Simulation summary

formula  case  theory  remark  a_iso(²⁷Al) [MHz]  b(²⁷Al) = (A_∥ − A_iso)/2 [MHz]
wurtzite AlN  Ti–Zr complex (Ti_Al–Zr_Al), charge +1, spin 1/2, about Cs symmetry, nucleus: Al with 4 N at 1.86 to 1.90 Å, 3.23 Å from the atom with the most spin, mean of 2 alike  r2SCAN on HSE06 geometries  the isotropic part lacks core polarization  6.35  0.87